Formula	Symmetry	Method	Result
tetragonal Ce2FeIr3Si4	P-4m2, tetragonal	r²SCAN	partial DOS of Ce 5d states at EF per eV and Ce atom 0.29; partial DOS of Ce 4f states at EF per eV and Ce atom 1.08; partial DOS of Fe 3d states at EF per eV and Fe atom 0.50; partial DOS of Ir 5d states at EF per eV and Ir atom 0.15; partial DOS of Si 3p states at EF per eV and Si atom 0.11
YRhBi2	P4/nmm	r2SCAN+rVV10	partial DOS of Y 4d states at EF per eV and Y atom 0.46; partial DOS of Rh 4d states at EF per eV and Rh atom 0.76; partial DOS of Bi 6s states at EF per eV and Bi atom 0.026; partial DOS of Bi 6p states at EF per eV and Bi atom 0.33
rhombohedral Ca2Ni6GeC	R-3m, rhombohedral	r²SCAN	partial DOS of Ca 3d states at EF per eV and Ca atom 0.15; partial DOS of Ni 3d states at EF per eV and Ni atom 0.44; partial DOS of Ge 4s states at EF per eV and Ge atom 0.008; partial DOS of Ge 4p states at EF per eV and Ge atom 0.44; partial DOS of C 2p states at EF per eV and C atom 0.15
Ca2LaAg6	P6/mmm	r²SCAN	partial DOS of Ca 3d states at EF per eV and Ca atom 0.37; partial DOS of La 5d states at EF per eV and La atom 1.32; partial DOS of La 4f states at EF per eV and La atom 0.14; partial DOS of Ag 4d states at EF per eV and Ag atom 0.032
MgNb3Co8	P3m1	r²SCAN	partial DOS of Nb 4d states at EF per eV and Nb atom 0.88; partial DOS of Co 3d states at EF per eV and Co atom 1.03
YRhPt4	Cmmm	r²SCAN	partial DOS of Y 4d states at EF per eV and Y atom 0.16; partial DOS of Pt 5d states at EF per eV and Pt atom 0.48; partial DOS of Rh 4d states at EF per eV and Rh atom 0.88
Ta2Te	C2/m	r²SCAN	partial DOS of Ta 5d states at EF per eV and Ta atom 0.54; partial DOS of Te 5s states at EF per eV and Te atom 0.013; partial DOS of Te 5p states at EF per eV and Te atom 0.11
tetragonal Ca2MgCu4Ge3	P-4m2, tetragonal	r²SCAN	partial DOS of Ca 3d states at EF per eV and Ca atom 0.44; partial DOS of Cu 3d states at EF per eV and Cu atom 0.12; partial DOS of Ge 4s states at EF per eV and Ge atom 0.029; partial DOS of Ge 4p states at EF per eV and Ge atom 0.52
tetragonal AcOsAl4Si2	P4/mmm, tetragonal	r²SCAN	partial DOS of Ac 6d states at EF per eV and Ac atom 0.26; partial DOS of Ac 5f states at EF per eV and Ac atom 0.19; partial DOS of Os 5d states at EF per eV and Os atom 0.34; partial DOS of Al 3p states at EF per eV and Al atom 0.28; partial DOS of Si 3p states at EF per eV and Si atom 0.19
Ti2VCo	P4/mmm	r²SCAN	partial DOS of Ti 3d states at EF per eV and Ti atom 0.96; partial DOS of V 3d states at EF per eV and V atom 0.80; partial DOS of Co 3d states at EF per eV and Co atom 0.31
tetragonal La2Cu4AlSn3	P-4m2, tetragonal	r²SCAN	partial DOS of La 5d states at EF per eV and La atom 0.67; partial DOS of La 4f states at EF per eV and La atom 0.091; partial DOS of Cu 3d states at EF per eV and Cu atom 0.12; partial DOS of Al 3p states at EF per eV and Al atom 0.35; partial DOS of Sn 5s states at EF per eV and Sn atom 0.026; partial DOS of Sn 5p states at EF per eV and Sn atom 0.37
monoclinic Y5Pt2Ge5	C2/m, monoclinic	r²SCAN	partial DOS of Y 4d states at EF per eV and Y atom 0.34; partial DOS of Pt 5d states at EF per eV and Pt atom 0.21; partial DOS of Ge 4s states at EF per eV and Ge atom 0.031; partial DOS of Ge 4p states at EF per eV and Ge atom 0.28
cubic NiCr2S4	Fd-3m, cubic	r²SCAN	partial DOS of Ni 3d states at EF per eV and Ni atom 2.30; partial DOS of Cr 3d states at EF per eV and Cr atom 0.39; partial DOS of S 3p states at EF per eV and S atom 0.22
Sc4RhPt2Zn	R-3m	r²SCAN	partial DOS of Sc 3d states at EF per eV and Sc atom 0.44; partial DOS of Rh 4d states at EF per eV and Rh atom 0.38; partial DOS of Pt 5d states at EF per eV and Pt atom 0.24; partial DOS of Zn 3d states at EF per eV and Zn atom 0.007
tetragonal ordered SrMg0.5Zn3.5	P-4m2, tetragonal	r²SCAN	partial DOS of Sr 4d states at EF per eV and Sr atom 0.96; partial DOS of Zn 3d states at EF per eV and Zn atom 0.007
hexagonal LaRu	P6_3/mmc, hexagonal	r²SCAN	partial DOS of La 5d states at EF per eV and La atom 0.32; partial DOS of La 4f states at EF per eV and La atom 0.045; partial DOS of Ru 4d states at EF per eV and Ru atom 0.42
hexagonal La6RhIn2	P-62m, hexagonal	r²SCAN	partial DOS of La 5d states at EF per eV and La atom 1.12; partial DOS of La 4f states at EF per eV and La atom 0.11; partial DOS of Rh 4d states at EF per eV and Rh atom 0.22; partial DOS of In 5s states at EF per eV and In atom 0.041; partial DOS of In 5p states at EF per eV and In atom 0.58
hexagonal ZrCo6Sn6	P6/mmm, hexagonal	r²SCAN	partial DOS of Zr 4d states at EF per eV and Zr atom 0.35; partial DOS of Co 3d states at EF per eV and Co atom 0.56; partial DOS of Sn 5s states at EF per eV and Sn atom 0.010; partial DOS of Sn 5p states at EF per eV and Sn atom 0.072
hexagonal Sc4GaC2Sb	P-6m2, hexagonal	r²SCAN	partial DOS of Sc 3d states at EF per eV and Sc atom 0.23; partial DOS of Ga 4s states at EF per eV and Ga atom 0.045; partial DOS of Ga 4p states at EF per eV and Ga atom 0.32; partial DOS of C 2p states at EF per eV and C atom 0.017; partial DOS of Sb 5s states at EF per eV and Sb atom 0.015; partial DOS of Sb 5p states at EF per eV and Sb atom 0.31
monoclinic Hf2Ta4C3As3	C2/c, monoclinic	r²SCAN	partial DOS of Hf 5d states at EF per eV and Hf atom 0.25; partial DOS of Ta 5d states at EF per eV and Ta atom 0.41; partial DOS of C 2p states at EF per eV and C atom 0.056; partial DOS of As 4s states at EF per eV and As atom 0.009; partial DOS of As 4p states at EF per eV and As atom 0.078
cubic TiW7	Im-3m, cubic	r²SCAN	partial DOS of Ti 3d states at EF per eV and Ti atom 0.30; partial DOS of W 5d states at EF per eV and W atom 0.23
monoclinic BaIrAuBi2	P2_1/m, monoclinic	r2SCAN+rVV10	partial DOS of Ba 5d states at EF per eV and Ba atom 0.31; partial DOS of Ir 5d states at EF per eV and Ir atom 0.72; partial DOS of Au 5d states at EF per eV and Au atom 0.086; partial DOS of Bi 6s states at EF per eV and Bi atom 0.057; partial DOS of Bi 6p states at EF per eV and Bi atom 0.43
orthorhombic Ag3CrS4	Pmn2_1, orthorhombic	r²SCAN	partial DOS of Ag 4d states at EF per eV and Ag atom 0.18; partial DOS of Cr 3d states at EF per eV and Cr atom 1.01; partial DOS of S 3p states at EF per eV and S atom 0.45
rhombohedral CaSc2Pd9	R-3m, rhombohedral	r²SCAN	partial DOS of Ca 3d states at EF per eV and Ca atom 0.20; partial DOS of Sc 3d states at EF per eV and Sc atom 0.54; partial DOS of Pd 4d states at EF per eV and Pd atom 0.67
half-Heusler YbPdBi	-	r2SCAN+rVV10	partial DOS of Yb 5d states at EF per eV and Yb atom 0.41; partial DOS of Yb 4f states at EF per eV and Yb atom 4.85; partial DOS of Pd 4d states at EF per eV and Pd atom 0.29; partial DOS of Bi 6s states at EF per eV and Bi atom 0.014; partial DOS of Bi 6p states at EF per eV and Bi atom 0.56
tetragonal Zr3TcZn2	P4/mmm, tetragonal	r²SCAN	partial DOS of Zr 4d states at EF per eV and Zr atom 0.72; partial DOS of Tc 4d states at EF per eV and Tc atom 0.34; partial DOS of Zn 3d states at EF per eV and Zn atom 0.014
Co4Ir3	Immm	r²SCAN	partial DOS of Co 3d states at EF per eV and Co atom 1.20; partial DOS of Ir 5d states at EF per eV and Ir atom 0.83
orthorhombic La2Ru2Cu	Immm, orthorhombic	r²SCAN	partial DOS of La 5d states at EF per eV and La atom 0.29; partial DOS of La 4f states at EF per eV and La atom 0.045; partial DOS of Ru 4d states at EF per eV and Ru atom 0.75; partial DOS of Cu 3d states at EF per eV and Cu atom 0.14
Pd7InBi2Sb2	C2/m	r²SCAN	partial DOS of Pd 4d states at EF per eV and Pd atom 0.20; partial DOS of In 5s states at EF per eV and In atom 0.074; partial DOS of In 5p states at EF per eV and In atom 0.24; partial DOS of Bi 6s states at EF per eV and Bi atom 0.031; partial DOS of Bi 6p states at EF per eV and Bi atom 0.63; partial DOS of Sb 5s states at EF per eV and Sb atom 0.057
hexagonal SrAuIn	P-6m2, hexagonal	r²SCAN	partial DOS of Sr 4d states at EF per eV and Sr atom 0.38; partial DOS of Au 5d states at EF per eV and Au atom 0.077; partial DOS of In 5s states at EF per eV and In atom 0.048; partial DOS of In 5p states at EF per eV and In atom 0.92
orthorhombic ordered ScMg2.5Zn0.5	Amm2, orthorhombic	r²SCAN	partial DOS of Sc 3d states at EF per eV and Sc atom 1.83; partial DOS of Zn 3d states at EF per eV and Zn atom 0.011
orthorhombic ZrCu2	Cmcm, orthorhombic	r²SCAN	partial DOS of Zr 4d states at EF per eV and Zr atom 0.61; partial DOS of Cu 3d states at EF per eV and Cu atom 0.054